crystal, symmetry, theory, remark, formation energy [eV/atom]
monoclinic GaBi, #10, RPA@r2SCAN, doubtful: it includes the strain energy of another functional's geometry, 0.16